Li2Zn2AsP (P-4m2) by RPBE → conduction-band effective mass 0.08 m_e
SbAs, (11-20) film, about 10 Å thick, with Sn for the outermost Sb by HSE06 (remark: doubtful: this k-mesh is coarse for a metal) → electron work function 4.7 eV
ordered PtGe0.5Si0.5 (010) surface (P2_1/m), 3.6 Å film by optB88-vdW → electron work function 5.0 eV
AlB3N3P (010) surface (Cm), 7.0 Å film by PBEsol → average nearest-neighbor distance 1.554 Å, film thickness (nucleus to nucleus) 6.391 Å, closest atom–atom distance 1.345 Å
TiMoSi (Ima2), Ge atom occupying a Si lattice site, 1 in 8 by PBE → substitution energy 0.7 eV
Zn5HgS4Se2 (Cm) by PET-OMAD-S (machine-learned potential) → ΔH_f -0.7 eV per atom
ScSbSTe2 (R3m), freestanding sheet, 1 layer by PBE+D3(BJ) → cleaving energy 0.7 J m-2
Ta2W3CN4 (P-6m2), S substituting for C, 1 in 4 by PBE → density of electronic states g(E) within roughly 0.4 eV on either side of the Fermi level 0.374 states/eV per atom
KFeCl3 (Pnma) by PBEsol → theoretical bandgap 0.0 eV
G-phase Mn6Ni16Ge7, Si atom occupying a Ge lattice site (site 1 of 2), 1 in 7 by PBEsol → length of lattice vector a 11.14 Å, doped-site bond distance d_avg, averaged over the 8 nearest neighbours 2.247 Å, lattice volume change on a per-atom basis -0.957 %
HgGeSb2 (R3m) by LDA → density of electronic states g(E) within roughly 0.2 eV on either side of the Fermi level 0.314 states/eV per atom, average Fermi velocity 5.003 10⁵ m/s
Ge2SiC3 (Cm) by PBE → theoretical HOMO-LUMO gap 0.103 eV, theoretical largest spacing between adjacent energy levels near the Fermi level 0.307 eV
TaWMo (110) surface (I4mm), 6.7 Å film by PBE (remark: doubtful: it includes the strain energy of another functional's geometry) → surface energy σ 3.2 J m-2
Co (Fm-3m), (111) surface, 8.0 Å film by PBEsol → electron work function 5.1 eV; vs measured: Co (fcc, Fm-3m): work function = 5 eV
cubic perovskite SrZrO3, N atom occupying an O lattice site, 16.7% N by optB88-vdW → total spin magnetic moment of the cell 1 Bohr magnetons, maximum site-projected spin moment 0.486 Bohr magnetons
SnPtTe4, (110)-cut slab, about 11 Å thick ({100} on the underlying cubic axes), with Zr for the outermost Pt by HSE06 → E_vac − E_VBM 5.2 eV